According to r2SCAN+U, Cs2NiMnO4 in P2 has a volume of 18.2 Å³ per atom.

According to r2SCAN+rVV10, WMoS8 in P1 has a bulk modulus of 27 GPa.

According to r2SCAN+rVV10, Ti2SnO6 in P2/c has a volume of 10.7 Å³ per atom.

According to r2SCAN+rVV10, Sb3S4 in P21/c has a volume of 25.8 Å³ per atom.

At the a learned potential, on a structure that the potential relaxed and DFT didn't level, V2BeH6 in Immm shows a volume by a learned potential, on a structure that it relaxed and DFT didn't of 5.80 Å³ per atom, a formation energy by a learned potential, on a structure that it relaxed and DFT didn't of -0.007 eV per atom and an energy above rivals by a learned potential, on a structure that it relaxed and DFT didn't of 174 meV per atom.

According to DFT-r2SCAN, YAg3PdO4 in P-1 has a volume of 14.9 Å³ per atom.

According to r2SCAN+rVV10, MnAl3PS4 in P3m1 has a largest atomic moment of 3.89 μB, a magnetisation of 0.00 T and a lead of parallel spins over the best other order of -188 meV per magnetic atom.

According to DFT-r2SCAN, half-Heusler YNiBi in F-43m has a net magnetic moment of 0.00 μB per atom.

According to r2SCAN+U, YPtCrO5 in P212121 has a volume of 11.0 Å³ per atom.

At the DFT-r2SCAN level, alpha-B2O3 in P3121 shows a shear modulus of 50 GPa and a Young's modulus of 114 GPa. In experiments on B2O3 (amorphous), the shear modulus is 7 GPa. In experiments on B2O3 (amorphous, glass), the Young's modulus is 17.4 GPa (ultrasonic).

At the DFT-r2SCAN level, K3Mg2Mn4Zn6P9 in Cm shows a bulk modulus of 51 GPa.

At the r2SCAN+U level, NiSc2O4 in P21/c shows a net magnetic moment of 0.00 μB per atom.